Simulation summary

## cubic RuAl (ruthenium aluminide) in Pm-3m, C-H interstitial pair, CsCl type structure, 108-site supercell, 3.72 Å apart, sharing no host neighbours, C beside 2 Al and 4 Ru, H beside 2 Ru and 2 Al
DFT (r2SCAN) results
change in relaxation volume upon pair formation: -0.1 Å3
max. displacement of a matrix atom: 0.43 Å
QTAIM atomic charge q(C): -1.53 e
minimum C-Al distance: 1.93 Å
QTAIM atomic charge q(H): -0.52 e
minimum H-Ru distance: 1.68 Å

## gas-phase proton-transfer reaction SiHCl2N(CH3)2 + HCl → SiCl3N(CH3)2 + H2
ωB97M-V//ωB97X-D3(BJ) results
Eckart κ(T) for the highest transition state at T = 100 °C: 1.5
Eckart κ(T) for the highest transition state at T = 200 °C: 1.3
Eckart κ(T) for the highest transition state at T = 300 °C: 1.2
Eckart κ(T) for the highest transition state at T = 400 °C: 1.1

## cubic Cu (copper) in Fm-3m, P atom adsorption on the (111) surface, unreconstructed, with the A step (close-packed, with a square microfacet), on the vicinal (557) surface with terraces 12.4 Å wide, one P per 7.6 Å of step, with P at the step, in an hcp hollow, bonded to 1 Cu of the terrace and 2 Cu of the step's edge
DFT (PBEsol) results
height h above the ideal (unrelaxed) step edge: 1.49 Å
in-plane offset Δx from the unrelaxed step edge in the step-down direction: -0.76 Å
minimum P-Cu distance: 2.18 Å

## non-crystalline InGaZnO4 carrying 6.9 OH per nm² of surface, C atom (in C6H14O2Ti; bonded to H, O and 2 C; one of 2 alike) of the adsorbed product of the step O-H* + O-Ti(OiPr)3* → (O)2Ti(OiPr)2* + iPrOH (earlier: Ti(OiPr)4 binds at O-H and loses OiPr as iPrOH), coverage 0.86 per nm²
PBEsol ΔSCF on r2SCAN+rVV10 geometries results
remark: not checked against measurements; one small patch, and a learned potential made the glass; the surface is metastable, as it has a lower form; the product may have lower forms
core-level C 1s binding-energy shift (relative to C bonded to H, O and 2 C in gaseous Ti(OiPr)4): -0.54 eV

## monoclinic gallium oxide, point defect Al_i, charge +3
r2SCAN + T-matrix results
remark: not checked against measurements; the defect's scattering is probably a little low; a charged defect's resonance can depend on the cell's size
frequency of the lowest phonon-scattering resonance, sharp or broad, determined from scattering phase shifts: 2.8 THz

## sapphire (alumina), C_Al-Zn_Al complex, charge +3, spin 3/2, about C3 symmetry, nucleus: Al with 6 O at 1.81 to 1.98 Å, 1.94 Å from the atom with the most spin, mean of 3 alike
r2SCAN on HSE06 geometries results
remark: a state with opposed spins is lower; the ground state is unsure; the isotropic part lacks core polarization
a_iso(²⁷Al): -5.69 MHz
²⁷Al anisotropic hyperfine constant b (A∥ = a + 2b): 0.43 MHz

## orthorhombic Hf0.5Zr0.5O2 between TiN(111) electrodes with 5.6 more O per nm², Ti atom (bonded to 1 C at 2.09 Å and 5 N at 2.10 to 2.17 Å; bonded to the added C; 2.3 Å into the electrode from the electrode's outer plane that the polarization points towards) at C on N's site (1.1 Å into the electrode from the electrode's outer plane that the polarization points towards) in a stack
LAK ΔSCF on r2SCAN geometries results
remark: atoms' shifts narrowly missed their lab check; one small model of the interface; the oxide has a head-to-head domain wall
Ti 2p3/2 XPS peak position in binding energy (E_F = 0, calibrated to one measured peak): 454.97 eV
shift in the titanium 2p binding energy from its average in the interior of the electrode in the structure without the defect: -0.05 eV

## ferroelectric Pca2_1 Hf0.5Zr0.5O2(001) film sandwiched between Mo(110) electrodes under short-circuit conditions, 8 cation planes thick, ordered alloy, bcc Mo strained to fit the film, abrupt single-domain model, polarization counted from cubic fluorite, with Ti in place of the metal of the electrode's first plane at its top interface, polarized away from the top interface, at the interface that the polarization points toward
r2SCAN+rVV10 results
remark: not checked against measurements
areal density of O(film)–Mo(electrode) contacts: 11.4 per nm²
shortest O(film)–Mo(electrode) distance: 2.12 Å
avg. contact length, film O to electrode Mo: 2.18 Å
areal density of Zr(film)–Mo(electrode) contacts: 13.9 per nm²
shortest Zr(film)–Mo(electrode) distance: 2.79 Å
avg. contact length, film Zr to electrode Mo: 3.17 Å

## alpha-AlF3 (01-12), 6-fold coordinated site, reaction Al* + 3 F* + 2 HCl(g) → Al vacancy + AlFCl2(g) + 2 HF(g) at a top Al atom (originally bonded to 6 F), 1.92 nm² cell
r2SCAN+rVV10 results
remark: this method missed its lab check on which materials etch
overall reaction energy, normalized per atom removed: 6.20 eV

## gaseous Sb(NCO)3, name: tris(isocyanato)antimony
binary-encounter-Bethe (BEB) theory on Hartree-Fock orbitals with an ωB97M-V threshold results
remark: not checked against measurements
total electron-impact ionization cross section at 100 eV: 14.8 Å²
total electron-impact ionization cross section at 200 eV: 12.5 Å²
total electron-impact ionization cross section at 500 eV: 7.74 Å²
total electron-impact ionization cross section at 1000 eV: 4.80 Å²

## beta-silicon carbide, point defect C_i, net spin 1 μB at charge +1 and 2 μB at charge 0
HISS results
remark: a lower electronic state was found; the spin is unsure; from an extrapolated curve; such barriers missed their lab check, and real ones can be far lower
classical activation energy for hole capture at charge 0, from the CC diagram: 0.75 eV

## clean monoclinic HfO2(001) slab, O atom (bonded to H and C, and to Hf of the surface; donating an H bond to O) of intact adsorbed iPrOH, coverage 0.95 per nm²
r2SCAN+rVV10 results
remark: the surface is metastable, as it has a lower form; at best metastable, as a reacted form is lower; a bond of the surface opens
d(O–H): 1.03 Å
d(O–C): 1.48 Å
adsorbate–surface O–Hf bond length: 2.17 Å
d(H···O) of the donated H-bond: 1.58 Å
height along the surface normal, measured from the adsorbate-free slab's topmost heavy atom: 0.6 Å

## fluorite calcium fluoride, migration of the Ge interstitial, path: the lowest for long-range travel, charge 0
hybrid DFT (HSE06) results
remark: not checked against measurements
migration barrier E_m: 0.92 eV
activation volume for migration (positive when the barrier increases with pressure): 0.0 Å3
dE_m/dε for in-plane biaxial strain, (001) plane (ε > 0 in tension, min. over orientations): -78 meV/%
strain derivative of the migration barrier for biaxial strain in the (001) plane (tensile positive), maximum over orientations: 63 meV/%
min. dE_m/dε over orientations (uniaxial stress ∥ [110], tensile ε > 0): -104 meV/%
largest (most positive) strain coefficient of the migration energy among orientations, under uniaxial tension along [110]: 64 meV/%

## α-cristobalite SiO2(101) surface with 4.9 single silanol groups per nm², C atom (in CHCoO2; bonded to H, 2 O and Co) of the adsorbed product of the step O-Co(C5H5)* + HCOOH → O-Co(O2CH)* + CpH (earlier: CoCp2 binds at O-H and loses Cp as CpH), coverage 0.61 per nm²
r2SCAN+rVV10 results
remark: the product may have lower forms
d(C–H): 1.10 Å
smallest bonded C–O distance: 1.25 Å
longest C-O bond distance: 1.27 Å
d(C–Co): 2.37 Å
height along the surface normal, measured from the adsorbate-free slab's topmost heavy atom: 2.6 Å

## zincblende Si0.5Ge0.5, Ga_Si-H_i complex, an ordered alloy, charge -1, spin 1/2, about Cs symmetry, nucleus: Si with 1 H at 1.58 Å and 3 Ge at 2.37 Å, with the most spin
DD-PBE0 on HSE06 geometries results
remark: this charge is never the stable one; probably depends on the cell's size
spin-up minus spin-down electron count in the atom's Voronoi cell: 0.119 electrons

## amorphous InGaZnO_x (In/Ga/Zn molar ratio 1/3/6), Zn atom (bonded to 4 O; 2.94 Å from the defect) at interstitial H (charge +1; as a hydroxyl; nearest metals Zn at 2.4 Å, Zn at 2.4 Å, Zn at 2.5 Å, In at 2.8 Å and Ga at 2.8 Å)
LAK on r2SCAN geometries results
remark: such values missed their lab check; a learned potential made the glass; includes a lasting rearrangement of the glass; the sign means little, as η is near 1
⁶⁷Zn quadrupolar coupling constant C_Q: -14.4 MHz

## gas-phase dissociation Co(acac)(CO) → Co(CO) + acac, acac: acetylacetonato
PBE0-D3(BJ)//ωB97X-D3(BJ) results
remark: not checked against measurements
bond cleavage energy at 0 K: 4.53 eV

## first intermediate for Si-Ge bond breaking with aqueous OH⁻ as the etching species (SiGe represented by the SiH2(GeH3)-GeH3 cluster), 4 further explicit waters, etchant at 1 mol/L, associative path; at this point: adduct
B3LYP-D4/C-PCM results
distance between the central Si and the leaving Ge: 2.674 Å
interatomic distance between Si and O in the new bond: 1.820 Å
bond angle between the newly attached and departing groups: 175 °

## amorphous InGaZnO_x (In/Ga/Zn molar ratio 1/1/2), Ga atom (bonded to 4 O; 2.67 Å from the defect) at interstitial H (charge +1; as a hydroxyl; nearest metals Ga at 2.5 Å, Zn at 2.6 Å, Ga at 2.7 Å, In at 2.7 Å and In at 2.8 Å)
HSE06 on r2SCAN geometries results
remark: such values missed their lab check; a learned potential made the glass; includes a lasting rearrangement of the glass
gallium-71 quadrupolar coupling C_Q: 16.9 MHz

## a single Co adatom on Mo(110) with Ru in a quarter of its top layer
r2SCAN+rVV10 results
remark: this method missed its lab check on metal adatoms; functionals disagree on its spin; the added element's arrangement is assumed
energy of adsorption from the free atom (negative for stable adsorption): -4.302 eV

## cubic yttrium oxide, F_O-v_O complex, charge 0, spin 1/2, about C1 symmetry, nucleus: Y with 6 O at 2.26 to 2.34 Å, 3.75 Å from the atom with the most spin
hybrid DFT (HSE06) results
remark: hardly checked against measurements for such a metal; the orbital term is left out, and may be large; the isotropic part lacks core polarization
⁸⁹Y isotropic hyperfine coupling constant: -12.5 MHz
A_dip(⁸⁹Y) (A∥ = A_iso + 2A_dip): -0.92 MHz

## Ga-substituted Pbca Hf0.5Zr0.5O2 (antipolar orthorhombic), Ga/(all cations) = 12.5%, compensating O vacancy site fraction = 3.12%, clamped to the polar phase's (001) plane at 0% biaxial strain, in its own lowest orientation, one quasi-random Hf14Zr14Ga4O62 cell
DFT (PBEsol) results
remark: not checked against measurements
ΔE vs. polar Pca21 film: 22.0 meV per formula unit

## V_O near the SiO2/relaxed Si0.5Ge0.5(001) interface, 0.1 Å into the Si0.5Ge0.5 from interface 1, total charge 0, reaction: Si-Si + H2 → Si-H + H-Si
r2SCAN+rVV10 + transition-state theory with a kT/h prefactor results
remark: one path at one site in one model; not checked against measurements
base-10 logarithm of the reverse rate constant (s⁻¹) including zero-point energy at 125 °C: -7.2
base-10 logarithm of the reverse rate constant (s⁻¹) including zero-point energy at 400 °C: 1.3

## bulk GaP (F-43m) in which Zn substitutes for 6.25% of the Ga (N_Zn = 1.5×10²¹ cm⁻³), periodic array of neutral dopants, at the undoped r2SCAN lattice, no spin-orbit coupling
DFT (r2SCAN) results
remark: not checked against measurements
distance of E_F below the VB edge (undoped host, equal number of holes, jellium countercharge): 0.333 eV

## an extra Ti atom in silicon-rich hydrogenated amorphous silicon nitride (SiN:H) with 13% H, charge +1, mean over cells
DFT (r2SCAN) results
remark: the glass is a bond-switching model
total magnetization at the diffusion saddle point: 1 μ_B
closest-atom distance from Ti in the transition-state configuration for migration: 1.85 Å
strain energy of the glass at the transition state of migration: 4.54 eV

## monoclinic zirconia in P21/c, La_Zr-Ti_Zr complex, charge 0, spin 1/2, about C1 symmetry, nucleus: O with 3 Zr at 2.05 to 2.18 Å, 2.71 Å from the atom with the most spin
r2SCAN on HSE06 geometries results
remark: a lower, rearranged state exists
¹⁷O quadrupole coupling constant: -0.48 MHz
spin-up minus spin-down electron count in the atom's Voronoi cell: 0.025 electrons

## a-In-Zn-O (cation ratio In:Zn = 2:1), In atom (bonded to 6 O; 3.82 Å from the defect) at an O vacancy holding one H (charge -1; as H on metal; the missing O was bonded to 3 In; nearest metals In at 1.9 Å, In at 2.0 Å, In at 2.7 Å, Zn at 3.0 Å and Zn at 3.1 Å)
LAK on r2SCAN geometries results
remark: such values missed their lab check, which had only other elements; a learned potential made the glass; it may ionize in a larger cell; metals trap two of the electrons, and in HSE06 such forms are almost never as stable as charge +1
indium-115 quadrupolar coupling C_Q: -93 MHz

## SiF3 adsorption on the Ru/Si-terminated CsCl-type RuSi(110) surface bearing 12.3 F per nm², 0.97 nm² cell
rev-vdW-DF2 results
remark: the surface itself rearranges; the layer rearranges into a lower form than its reference; an adsorbed state may be short-lived; the layer has a lower arrangement that the search missed; may include a further rebuilding of the surface
q_Bader(ads): 0.02 e
adsorption-induced work function change: 0.04 eV
maximum harmonic vibrational wavenumber of the adsorbate: 910 cm⁻¹

## the reaction CH3CH(CH3)OH* → CH3CH(CH3)O* + H* on Ru(0001) precovered with 1.3 dmpd per nm², 1.59 nm² cell, dmpd: 2,4-dimethylpentadienyl
harmonic transition-state theory on optB88-vdW//rev-vdW-DF2 results
remark: the same calculation in rev-vdW-DF2 missed its lab check on clean surfaces' barriers; may be too fast, as any rise to the separated fragments isn't counted
log10 of the forward rate constant in s⁻¹ at 200 °C: 8.1
log10 of the forward rate constant in s⁻¹ at 300 °C: 9.0
log10 of the forward rate constant in s⁻¹ at 400 °C: 9.5

## B- and P-doped silica glass with B:P:Si = 3:2:14 (simulated as Si28B6P4O75), reaction P=O + H2 → P(H)-OH of one molecule with one P=O bond, mean over 3 typical bonds
rev-vdW-DF2 on r2SCAN+rVV10 geometries results
remark: the same calculation in r2SCAN+rVV10 missed its lab check on reaction energies; the glass is a bond-switching model
reaction energy relative to the gas-phase molecule and the pristine glass (negative = exothermic): 0.66 eV

## surface reaction cyclo[C(CHO)CHCHCHCH](ads) → cyclo[C(CO)CHCHCHCH](ads) + H(ads) on Pt(111)
optB88-vdW//rev-vdW-DF2 results
remark: the same calculation in rev-vdW-DF2 missed its lab check
intrinsic activation energy of the surface step, from the adsorbed reactant: 0.57 eV

## gas-phase abstraction Ru(PhEt)(chd) + F → Ru(cyclo[C(CH2CH2)CHCHCHCHCH])(chd) + HF, PhEt: ethylbenzene, chd: 1,3-cyclohexadiene
transition-state theory with Eckart tunneling on r2SCAN-D4//ωB97X-D3(BJ) results
remark: not checked against measurements; in ωB97M-V at 300 °C it's limited by collisions, so only an upper bound; overstated, as the saddle lies below the reactants
log₁₀[k_∞(100 °C)/(cm³ molec⁻¹ s⁻¹)]: -9.3
log₁₀[k_∞(200 °C)/(cm³ molec⁻¹ s⁻¹)]: -9.2
log₁₀[k_∞(300 °C)/(cm³ molec⁻¹ s⁻¹)]: -9.2
log₁₀[k_∞(400 °C)/(cm³ molec⁻¹ s⁻¹)]: -9.2